Simulation summary

With r²SCAN with HSE06's shift, we obtain for amorphous Sn62Ga26W12 oxide (remark: a learned potential made the glass) a calculated Tauc gap of 3.208 eV and a refractive index at 633 nm of 2.001.
Calculations on amorphous Sb36Ge8Te56 with r²SCAN+rVV10 (remark: a learned potential made the glass; its conductivities tend to be high) yield a Cahill-Pohl minimum thermal conductivity at 300 K of 0.24 W/(m K), a Cahill-Pohl minimum thermal conductivity at high temperature of 0.24 W/(m K), a longitudinal speed of sound of 2.24 km/s and a transverse speed of sound of 1.20 km/s.